Calculated properties

BaSrPdGa [R3m, No. 160] was studied in hybrid DFT (HSE06), where its density of states N(E) averaged over approximately EF ± 0.2 eV equals 0.839 states/eV per atom and its mean magnitude of the group velocity on the Fermi surface equals 3.951 10⁵ m/s. Ti4MoIr3 [P4/mmm, No. 123] was studied in DFT (r2SCAN), where its density of states N(E) averaged over approximately EF ± 0.2 eV equals 0.798 states/eV per atom. B2NP [Pmc21, No. 26] was studied in DFT (r2SCAN), where its unit-cell parameter a equals 2.885 angstrom, its b equals 5.031 angstrom, its c lattice constant equals 4.784 angstrom, its density ρ equals 3.186 g/cc, its mean NN distance equals 1.698 angstrom and its shortest bond length from P to its first coordination sphere equals 1.897 angstrom. Cs2TiTeO6 [Fm-3m, No. 225] was studied in MACE-MPA-0 (machine-learned potential), where its ΔHf equals -1.7 eV/atom. ReWS3Se [P3m1] was studied in HSE06+D3(BJ), where its ΔHf equals -0.6 eV/atom. ZrTa2C [P63/mmc, No. 194] was studied in optB88-vdW (remark: doubtful: it includes the strain energy of another functional's geometry), where its ΔHf equals -0.4 eV/atom. Within r2SCAN+SOC, Ag2InGaSe4 [I-42m] is found to have a V/N of 26 Å^3/atom. Within PET-OMAD-S (machine-learned potential), Pb3HgSTe3 [R3m] is found to have a V/N of 30 Å^3/atom.